Computed values

compound & space group & case & theory & remark & result \\
\hline
SiFCH3(a) → SiCH3(a) + F(a) on the Ru(0001) facet & - & - & harmonic transition-state theory on optB88-vdW//rev-vdW-DF2 & the same calculation in rev-vdW-DF2 missed its lab check on barriers & base-10 logarithm of the forward reaction rate constant in s⁻¹ at 200 °C 3.8; base-10 logarithm of the forward reaction rate constant in s⁻¹ at 300 °C 5.4; base-10 logarithm of the forward reaction rate constant in s⁻¹ at 400 °C 6.5; base-10 logarithm of the per-site reverse rate constant in s⁻¹ at 300 °C and unit coverages 9.7 \\
gaseous SnHBr & - & name: bromohydridotin & PBE0-D3(BJ)//ωB97X-D3(BJ) & not checked against measurements & IP_vert 9.01 eV; adiabatic ionization energy 8.84 eV; vertical electron affinity 1.36 eV; adiabatic electron affinity EA_ad 1.52 eV; first VDE of the corresponding monoanion 1.58 eV \\
Cl/Si(100)-(2×1) (1 ML, one Cl per dimer atom) & - & surface Si atom (bonded to Cl and 2 Si, and to O of the adsorbate; 1.9 Å below the adsorbate-free surface's top heavy atom) beside reacted EtCOOH (inserted into a surface Si-Si bond), at a coverage of 0.85/nm² & PBEsol ΔSCF on r²SCAN+rVV10 geometries & other products may be lower & Si 2p3/2 XPS binding energy referred to the vacuum level of the surface before adsorption and calibrated to a single measured peak 106.35 eV; Si 2p3/2 chemical shift referenced to the substrate's own Si 2p3/2 line 1.34 eV \\
amorphous InGaZnO$_4$ & - & In atom (bonded to 5 O at 2.08 to 2.27 Å), pristine, quenched model 3 & HSE06 on r²SCAN geometries & such values missed their lab check, which had only other elements; a learned potential made the glass & ¹¹⁵In nuclear quadrupole coupling constant (C_Q) -173 MHz \\
bare C54-TiSi2(001) & - & surface Si atom (bonded to Si and 4 Ti, and to Si of the adsorbate; level with the adsorbate-free surface's top heavy atom; one of 2 alike) beside reacted SiH2Cl2 (split into SiH2 (on Si and Ti) and 2 × Cl (on Ti)), coverage 0.64 per nm² & r²SCAN on r²SCAN+rVV10 geometries & the thin slab distorts; the surface is metastable, as it has a lower form; other products may be lower & net Bader charge of the silicon atom in the ground state -0.36 e; Bader charge of Si with the core hole (hole charge included) -1.17 e \\
SiCl3 adsorbed on Si-terminated tetragonal MoSi2(112) precovered with 12.1 O per nm² & - & 1.24 nm² cell & rev-vdW-DF2 & the surface itself rearranges; the layer rearranges into a lower form than its reference; may include a further rebuilding of the surface & shortest Si_ads–Si_surf distance 2.38 Å; nearest-neighbour Cl_ads–Si_surf distance 2.68 Å; longest chlorine-silicon bond length in the adsorbate 2.14 Å \\
Sc$_2$Os$_5$B$_4$ & #55 & r²SCAN geometry, c < a < b setting & r²SCAN + SOC & - & resistivity–mean free path product for transport along a, constant-λ approximation 101 ×10⁻¹⁶ Ω m²; b-axis ρ₀λ figure of merit in the constant-mean-free-path approximation 40.4 ×10⁻¹⁶ Ω m²; resistivity–mean free path product for transport along c, constant-λ approximation 48.7 ×10⁻¹⁶ Ω m²; resistivity scaling figure of merit ρλ (constant-λ approximation, from orientation-averaged σ) 54.4 ×10⁻¹⁶ Ω m² \\
gas-phase dissociative electron attachment e⁻ + Mo(MeCp)(CO)2(NO) → Mo(MeCp)(CO)(NO)⁻ + CO & - & - & r²SCAN-D4//ωB97X-D3(BJ) & not checked against measurements & thermochemical threshold at 0 K 0.93 eV \\
oxygen vacancy near the a-HfO$_2$/a-InGaZn$_4$O$_7$ interface & - & 0.6 Å into the amorphous InGaZn4O7 from interface 1, total charge 0, reaction: the O vacancy + H2 → 2 H on its cations & HISS + transition-state theory with a kT/h prefactor & one path at one site in one model; the H2 is bound to the site; the products have a lower arrangement; not checked against measurements & zero-point-corrected log10 of the reverse reaction rate in s⁻¹ at 125 °C -5.6; zero-point-corrected log10 of the reverse reaction rate in s⁻¹ at 400 °C 2.2 \\
first intermediate in Hf–O bond rupture by aqueous HF$_2$⁻ attack on a Hf(OH)$_3$–OHf(OH)$_3$ cluster representing HfO$_2$ & - & 3 further explicit waters, etchant at 1 mol/L, a path on which the metal first binds the new group; at this point: with the bond whole and a new group other than water on the metal & B3LYP-D4/C-PCM & - & d(Hf–O) for the bond to the leaving group 1.976 Å; length of the new Hf-F bond 2.034 Å; angle between the newly bound group and the leaving group at the reaction center 100 degrees \\
beta-Si$_3$N$_4$ (0001) surface, 6.0 NH$_2$/nm² + 6.0 NH/nm² & - & reaction N-Ta(NMe2)4* + NH3 → N-Ta(NH2)(NMe2)3* + HNMe2 (co-reactant's ligand exchange; following N-H* + Ta(NMe2)5 → N-Ta(NMe2)4* + HNMe2; the grafted Ta is bonded to one NH of the surface), surface cell area 1.50 nm² & RPBE//r²SCAN+rVV10 & r2SCAN+rVV10 missed its lab check on barriers & barrier height referenced to the adsorbed state 1.28 eV; E$_{TS}$ relative to separated reactants 1.36 eV; activation energy of the reverse reaction starting from the adsorbed products 0.97 eV; overall kinetic barrier for reaction and desorption (largest cumulative climb between any state and a later one) 1.36 eV \\
gas-phase dipolar dissociation e⁻ + CoH(CO) → CoH⁻ + CO⁺ + e⁻ & - & - & CCSD(T)//ωB97X-D3(BJ) & not checked against measurements; a ground state's spin is unsure & thermochemical threshold at 0 K 14.94 eV \\
peroxide center from intrinsic hole trapping (q = +2) in amorphous indium-gallium-zinc oxide with a metal atom ratio of 1:3:2 & - & on atoms within a few Å of an O site at the top of the valence band, originally bonded to Zn at 1.93 Å, Zn at 2.07 Å, In at 2.09 Å, Zn at 2.14 Å, Fermi level at the conduction band minimum, against the perfect film & r²SCAN & a learned potential made the glass; not checked against measurements, and a related check on crystals missed; one site in one model; the holes would rather be in the valence band & E$_{form}$, charge state +2 3.92 eV \\
a-In–Ga–Zn–O with cation ratio In:Ga:Zn = 1:4:1 & - & Ga atom (neighbours O at 1.84, 1.85, 1.86 and 1.90 Å; nearest metal Ga at 3.13 Å; 3.4 Å from the defect) at interstitial H (charge 0; as a hydroxyl; nearest metals Ga at 2.1 Å, Ga at 2.4 Å, Zn at 2.4 Å, Ga at 2.6 Å and Ga at 3.3 Å) & r²SCAN & not checked against measurements; a learned potential made the glass; it may ionize in a larger cell; this method's Ga and In couplings were 30 to 70% too small in two measured radicals; the isotropic part lacks core polarization; this form is never the stable one in HSE06 & isotropic average Tr(A)/3 of the ⁶⁹Ga hyperfine tensor 43.0 MHz; ⁶⁹Ga hyperfine tensor eigenvalue closest to zero 42.2 MHz; principal ⁶⁹Ga hyperfine coupling constant of intermediate magnitude 42.8 MHz; largest-magnitude principal value of the ⁶⁹Ga hyperfine tensor 44.1 MHz \\
a-In–Ga–Zn–O with cation ratio In:Ga:Zn = 2:1:1 & - & In atom (bonded to 5 O; to 6 O without the defect; 2.34 Å from the defect) at an O vacancy holding one H (charge +1; as H on metal; the missing O was bonded to 2 In and 2 Zn; nearest metals Zn at 1.8 Å, Zn at 2.0 Å, In at 2.3 Å, In at 2.6 Å and Ga at 3.4 Å) & r²SCAN & such values missed their lab check, which had only other elements; a learned potential made the glass & ¹¹⁵In nuclear quadrupole coupling constant (C_Q) 319 MHz; η$_Q$ 0.51 \\
gas-phase dissociative electron attachment e⁻ + Ge(OH)(acac) → Ge(acac) + OH⁻ & - & acac: acetylacetonato & B2GP-PLYP-D3(BJ)//ωB97X-D3(BJ) & not checked against measurements & thermochemical threshold at 0 K 2.72 eV \\
bare Ge(100), with buckled dimers (p(2×2)) & - & reaction HfCl3* → HfCl2* + Cl* (further dissociation; following HfCl4 → HfCl3* + Cl*; the grafted Hf is bonded to two Ge of the surface), 1.28 nm² cell & HSE06-D3(BJ)//r²SCAN+rVV10 & not checked against measurements & E$_a$ 1.74 eV \\
non-crystalline SiO$_2$ with 4.1 surface OH groups per square nanometer & - & reaction O-H* + Zr(NMe2)4 → O-Zr(NMe2)3* + HNMe2 (with further changes of bonds; Zr(NMe2)4 = tetrakis(dimethylamido)zirconium), A = 1.45 nm², P = 10 Pa & transition-state theory on optB88-vdW//r²SCAN+rVV10 & r2SCAN+rVV10 missed its lab check on sticking probabilities; an upper limit; no saddle was found; one patch of a glass that a learned potential made; other bonds change too; the slab has a lower form & base-10 logarithm of the per-site net rate in s⁻¹ at 150 °C, assuming no competing reactions 4.2; base-10 logarithm of the per-site net rate in s⁻¹ at 250 °C, assuming no competing reactions 4.1; base-10 logarithm of the per-site net rate in s⁻¹ at 350 °C, assuming no competing reactions 4.1; base-10 logarithm of the per-site net rate in s⁻¹ at 450 °C, assuming no competing reactions 4.1 \\
initially bare Cu(100), after adsorbing 7.9 O per nm² & - & removal of one surface atom as Cu(g), 1.01 nm² cell & RPBE//r²SCAN+rVV10 & not checked against measurements; an upper bound & lowest-energy removal cost among the sites examined, any ligands taken off the surface 2.74 eV \\
single chlorine atom adsorbed on a suspended InSe monolayer & - & - & dielectric-dependent range-separated hybrid r²SCAN & such values missed their lab check & (+1/0) CTL above the VBM 1.75 eV; donor ionization energy (+1/0) 1.43 eV; ε(+1/0) vs. vacuum -5.20 eV \\
amorphous Ga2O3 & - & O atom (bonded to 3 Ga; 2.48 Å from the defect) at interstitial H (charge -1; as H on metal; nearest metals Ga at 1.6 Å, Ga at 1.7 Å, Ga at 2.5 Å, Ga at 2.6 Å and Ga at 3.2 Å) & r²SCAN & not checked against measurements; a learned potential made the glass; usually not the lowest form at this charge; without the cell's charged background, about 0.2 eV higher per unit of positive charge; with the core hole its sign may differ & initial-state oxygen 1s core-electron binding energy minus its mean value in the film without defects -0.12 eV; defect-induced initial-state shift in the O 1s binding energy of the same atom -0.13 eV \\
FeB-type HfSi & Pnma & - & r²SCAN + SOC & not checked against measurements & resistivity–mean free path product for transport along a, constant-λ approximation 39.7 ×10⁻¹⁶ Ω m²; b-axis ρ₀λ figure of merit in the constant-mean-free-path approximation 35.1 ×10⁻¹⁶ Ω m²; resistivity–mean free path product for transport along c, constant-λ approximation 47.6 ×10⁻¹⁶ Ω m²; directionally averaged resistivity–mean free path product, constant-λ approximation 40.2 ×10⁻¹⁶ Ω m² \\
free pair of neutral chlorine and mercury atoms & - & lowest-energy electronic solution found & scalar-relativistic r²SCAN & - & energy gap between the two lowest electronic configurations found at 0.3 Å 0.26 eV; energy gap between the two lowest electronic configurations found at 0.35 Å 0.10 eV; energy gap between the two lowest electronic configurations found at 0.4 Å 0.10 eV; energy gap between the two lowest electronic configurations found at 0.45 Å 0.67 eV; energy gap between the two lowest electronic configurations found at 0.5 Å 0.71 eV; energy gap between the two lowest electronic configurations found at 0.6 Å 0.18 eV \\
monoclinic ZrO2 & P21/c & Si on Zr's site, charge 0, atom: O with 3 Zr at 2.09 to 2.15 Å, 3.0 Å from the defect & PBEsol ΔSCF on r²SCAN geometries & such values missed their lab check & oxygen 1s core-electron binding energy minus its value at the same site in the defect-free lattice -0.69 eV; O 1s XPS chemical shift vs. the mean of all oxygen sites in the defect-free crystal -0.47 eV \\